crystal	symmetry	functional	total magnetic moment per atom [μ_B/atom]
Fe-Ga-Al compound FeGaAl	I4mm	DFT (r2SCAN)	0.0